DFT results

TiMnCo₂Sb₂ (No. 115) by DFT (PBE) -> ρ_calc 7.61 g/cm3, decomposition energy (negative if stable) 39 meV/atom, cohesive energy of the solid 4.44 eV/atom, total DOS at the Fermi energy 0.44 per eV per atom
SBr2·H2O (P21) by r2SCAN+D4 -> ρ_calc 2.94 g/cm3
Cm2RuSi3 (Fmmm) by DFT (r2SCAN) -> ρ_calc 9.43 g/cm3, decomposition energy (negative if stable) 112 meV/atom, cohesive energy of the solid 5.32 eV/atom, total DOS at the Fermi energy 0.55 per eV per atom
PrOs4Si2 (P42/mnm) by DFT (PBE) -> ρ_calc 13.98 g/cm3, decomposition energy (negative if stable) 63 meV/atom, total DOS at the Fermi energy 0.64 per eV per atom
Zn3Al2Sb2Te3 (C2) by r2SCAN+rVV10 -> ρ_calc 5.09 g/cm3, decomposition energy (negative if stable) 27 meV/atom, cohesive energy of the solid 2.95 eV/atom
HgO (mercuric oxide) (No. 138) by r2SCAN+rVV10 -> ρ_calc 10.06 g/cm3, decomposition energy (negative if stable) 50 meV/atom, cohesive energy of the solid 2.19 eV/atom [experiment: HgO (Pnma): cohesive energy 401.32 kJ/mol (298 K); HgO (montroydite, orthorhombic, Pnma): density 11.14 g/cm³]
SnBrF (No. 129) by r2SCAN+rVV10 -> ρ_calc 5.66 g/cm3, decomposition energy (negative if stable) 37 meV/atom, cohesive energy of the solid 3.56 eV/atom
CeMg₆Zn₃ (No. 191) by DFT (r2SCAN) -> ρ_calc 3.76 g/cm3, decomposition energy (negative if stable) 140 meV/atom, cohesive energy of the solid 1.88 eV/atom, total DOS at the Fermi energy 0.50 per eV per atom
KCu₂Se₂ (No. 139) by r2SCAN+rVV10 -> ρ_calc 5.15 g/cm3, decomposition energy (negative if stable) -28 meV/atom, cohesive energy of the solid 3.56 eV/atom, total DOS at the Fermi energy 0.50 per eV per atom
ScMn₂Fe₄Ga₄Ge₂ (No. 71) by DFT (r2SCAN) -> ρ_calc 7.39 g/cm3, cohesive energy of the solid 3.99 eV/atom, total DOS at the Fermi energy 0.369 per eV per atom
Mg₄V₅O₉ (No. 12) by r2SCAN+U -> ρ_calc 4.68 g/cm3, decomposition energy (negative if stable) 14 meV/atom
Li4MgIrO6 (C2) by DFT (r2SCAN) -> ρ_calc 5.27 g/cm3, cohesive energy of the solid 4.59 eV/atom